Calculated properties

With PBE, we obtain for WAlN2 (P3m1) a lowest zone-centre optic mode frequency (negative when imaginary) of 174.1 cm-1.
With PET-OMat-S (machine-learned potential), we obtain for LuCo2SnGe (I4mm) a lowest zone-centre optic mode frequency (negative when imaginary) of 83.10 cm-1.
Calculations on Bi4S3Te3 (R3m) with MACE-MPA-0+D3(BJ) (machine-learned potential) yield a lowest zone-centre optic mode frequency (negative when imaginary) of 20.45 cm-1.
With PBE, we obtain for B2 nickel monoaluminide (ε_biax = +1.6% in the (111) plane) a lowest zone-centre optic mode frequency (negative when imaginary) of 270.7 cm-1.
With PBEsol, we obtain for SnSi4C5 (P3m1) (ε_biax = +1.6% in the (0001) plane) a lowest zone-centre optic mode frequency (negative when imaginary) of 102.5 cm-1.
With GFN1-xTB (tight binding), we obtain for WMoS4 (P-6m2) (+2% uniaxial strain along [11-20], other dimensions held) (remark: doubtful: it relaxed to a cell whose proportions differ from the given one's by over 8%) a lowest zone-centre optic mode frequency (negative when imaginary) of 21.56 cm-1.
With PET-OMAD-S (machine-learned potential), we obtain for ZnTiIr2 (Fm-3m) a lowest zone-centre optic mode frequency (negative when imaginary) of 165.5 cm-1.
With LDA, we obtain for BN (Fmm2) (+2.4% uniaxial strain along [100], other dimensions held) a lowest zone-centre optic mode frequency (negative when imaginary) of 759.8 cm-1.